First-principles data

[r2SCAN] CaCuP in P63/mmc, neutral Ca vacancy, 24-atom cell: density of states within about 0.4 eV of the Fermi energy = 0.202 states/eV per atom
[optB86b-vdW] NbW3S5Se3 in Cm (remark: doubtful): density of states within about 0.4 eV of the Fermi energy = 0.257 states/eV per atom
[PBE+rVV10L] PtPBr in P3m1 (remark: doubtful: the average over energy may be far from the value at the Fermi level itself, and can even change the other way): density of states within about 0.4 eV of the Fermi energy = 0.125 states/eV per atom
[PBE] Si2GeSn in P3m1, neutral H in an interstitial position, 32-atom cell: density of states within about 0.4 eV of the Fermi energy = 0.135 states/eV per atom
[vdW-DF-cx] GeSiCSn in P63mc, Ga dopant on a Ge site, 1 in 8: density of states within about 0.4 eV of the Fermi energy = 0.096 states/eV per atom
[r2SCAN] Li7Pb2 in Cmmm, Cd dopant on a Pb site (next to 13 Li and 1 Pb), 1 in 8: density of states within about 0.4 eV of the Fermi energy = 0.192 states/eV per atom
[PBEsol] TaWN2 in Pmm2, neutral Ta vacancy, 32-atom cell: density of states within about 0.4 eV of the Fermi energy = 0.265 states/eV per atom
[LDA] CoNi4Al2Si3 in Amm2: density of states within about 0.4 eV of the Fermi energy = 0.382 states/eV per atom